DFT results

According to r2SCAN meta-GGA, CuIn2Ga8 in P4/mmm has a Ga 4s orbital occupancy per atom of 1.2, an occupied Ga 4s band centre relative to E$_F$ of -5.80 eV, a Ga 4p orbital occupancy per atom of 2.0 and an occupied Ga 4p band centre relative to E$_F$ of -3.87 eV.
At the r2SCAN meta-GGA level, BaNi$_2$As$_2$ in C2/c shows a density of electronic states at ε$_F$ of 0.69 per eV per atom.
According to r2SCAN meta-GGA, YScRu4 in F-43m has a mean atoms-in-molecules (AIM) basin volume for Y of 14.0 Å^3, a mean atoms-in-molecules (AIM) basin volume for Sc of 11.1 Å^3 and a mean atoms-in-molecules (AIM) basin volume for Ru of 19.1 Å^3.
At the r2SCAN meta-GGA level, CaYPt in C2/m shows a V/N of 29.2 Å^3/atom.
At the r2SCAN+U+rVV10 level, KLiVCl$_6$ in C2 shows a K 3p orbital occupancy per atom of 6.0, an occupied K 3p band centre relative to the VBM of -11.67 eV, a V 3d orbital occupancy per atom of 3.3, an occupied V 3d band centre relative to the VBM of -2.70 eV, a Cl 3p orbital occupancy per atom of 5.5 and an occupied Cl 3p band centre relative to the VBM of -1.93 eV.
At the r2SCAN+rVV10 level, C15H16N2O6 in P21 shows an electron band mass of 19.00 m_e.
According to r2SCAN meta-GGA, HfZrIr6 in P4/mmm has a d$_{NN}$(Ir–Ir) of 2.78 angstrom, a nearest-neighbour bond length d(Hf–Ir) of 2.79 angstrom and a nearest-neighbour bond length d(Zr–Ir) of 2.79 angstrom.
According to r2SCAN meta-GGA, HfNiIrPt in Pmmm has a Hf 5d orbital occupancy per atom of 3.1, an occupied Hf 5d band centre relative to E$_F$ of -3.59 eV, a Ni 3d orbital occupancy per atom of 8.8, an occupied Ni 3d band centre relative to E$_F$ of -1.92 eV, an Ir 5d orbital occupancy per atom of 8.0 and an occupied Ir 5d band centre relative to E$_F$ of -2.99 eV.